The (001) surface plane of Cr₂CoTe₄ in C2/m, No. 12 (thickness t = 11.6 Å) was studied in r²SCAN, where its surface energy per unit area equals 0.9 J m⁻².

The (10-10) surface plane of Al₃PtHf₃Ge₂ in P-62m, No. 189 (thickness t = 11.7 Å) was studied in HSE12s (remark: doubtful: it includes the strain energy of another functional's geometry), where its surface energy per unit area equals 1.3 J m⁻².

The (110) surface of La2YCu3O6 in C2/m (10.8 Å film) was studied in r²SCAN (remark: doubtful: it includes the strain energy of another functional's geometry), where its surface energy per unit area equals 0.8 J m⁻².

The (100) surface of Pt2CuAl in I4/mmm (8.0 Å film) was studied in optB88-vdW (remark: doubtful: it includes the strain energy of another functional's geometry), where its surface energy per unit area equals 2.0 J m⁻².

The (11-20) surface plane of Cu₄Ag₂Ni in R3m, No. 160 (thickness t = 4.0 Å) was studied in WC (remark: doubtful: it includes the strain energy of another functional's geometry), where its surface energy per unit area equals 1.8 J m⁻².

Within N12, the (010) surface plane of ordered W₀.₅Mo₀.₅GeSi in Amm2, No. 38 (thickness t = 6.9 Å) (remark: doubtful: it includes the strain energy of another functional's geometry) is found to have a surface energy per unit area of 2.3 J m⁻².

The (110) surface plane of Ni₂WTi₃ in P4/mmm, No. 123 (thickness t = 8.7 Å) was studied in r²SCAN, where its surface energy per unit area equals 2.2 J m⁻².

The (10-10) surface of CoAlF6 in R-3 (4.3 Å film) was studied in PET-OMat-S (machine-learned potential) (remark: doubtful: the cells may differ in a second way, such as a distortion that only some of them made, so their differences needn't come from the stated change), where its surface energy per unit area equals 0.3 J m⁻².

Within HSE, the (100) surface plane of CuTi₂H₂ in I4/mmm, No. 139 (thickness t = 6.2 Å) (remark: doubtful: it includes the strain energy of another functional's geometry) is found to have a surface energy per unit area of 1.8 J m⁻².

The (010) surface plane of ZnCuPd₃ in Cmcm, No. 63 (thickness t = 8.3 Å) was studied in GAM (remark: doubtful: it includes the strain energy of another functional's geometry), where its surface energy per unit area equals 1.3 J m⁻².

The (11-20) surface plane of LaCaPTe in R3m, No. 160 (thickness t = 19.5 Å) was studied in GGA-PBEsol, where its surface energy per unit area equals 1.0 J m⁻².

Within HSE, the (11-20) surface plane of ordered Ta₀.₅Nb₀.₅C in R3m, No. 160 (thickness t = 4.6 Å) (remark: doubtful: it includes the strain energy of another functional's geometry) is found to have a surface energy per unit area of 3.7 J m⁻².

Within PET-OMat-S (machine-learned potential), the (10-10) surface plane of MoTa₅ in P-3m1, No. 164 (thickness t = 4.0 Å) is found to have a surface energy per unit area of 2.6 J m⁻².

The (100) surface of Ca2Pd3 in P4/mbm (3.5 Å film) was studied in GGA-PBEsol, where its surface energy per unit area equals 1.1 J m⁻².

The (101) surface plane of AgPdCa₄ in P4/mcc, No. 124 (thickness t = 9.5 Å) was studied in HISS (remark: doubtful: it includes the strain energy of another functional's geometry), where its surface energy per unit area equals 0.5 J m⁻².

The (100) surface plane of Ag₂F₅ in C2/c, No. 15 (thickness t = 13.5 Å) was studied in HSE (remark: doubtful: it includes the strain energy of another functional's geometry), where its surface energy per unit area equals -0.4 J m⁻².

Within AM05, the (110) surface of LaZnSi in I41md (4.5 Å film) (remark: doubtful: it includes the strain energy of another functional's geometry) is found to have a surface energy per unit area of 1.3 J m⁻².

Within HSEsol, the (10-10) surface of YNi4GaAl2 in R-3m (3.5 Å film) (remark: doubtful: it includes the strain energy of another functional's geometry) is found to have a surface energy per unit area of 1.9 J m⁻².

Within r²SCAN+rVV10, the (110) surface plane of Fe₃Ta₂La in P4/mmm, No. 123 (thickness t = 6.4 Å) (remark: doubtful: the reference from which the result counts may be unsound) is found to have a surface energy per unit area of 1.8 J m⁻².

The (001) surface of LaSbO4 in C2/c (4.1 Å film) was studied in SevenNet-0 (machine-learned potential), where its surface energy per unit area equals 0.6 J m⁻².

The (100) surface plane of InScSr in P4/nmm, No. 129 (thickness t = 7.4 Å) was studied in r²SCAN+SOC, where its surface energy per unit area equals 0.9 J m⁻².

The (100) surface plane of AlPt₂Mg in I4/mmm, No. 139 (thickness t = 8.2 Å) was studied in r²SCAN, where its surface energy per unit area equals 1.5 J m⁻².

The (100) surface plane of AlTi₄ in Imma, No. 74 (thickness t = 4.4 Å) was studied in MACE-MPA-0 (machine-learned potential), where its surface energy per unit area equals 1.6 J m⁻².

Within r²SCAN, the (110) surface plane of Sr₂OTe in Cmcm, No. 63 (thickness t = 12.2 Å) is found to have a surface energy per unit area of 0.7 J m⁻².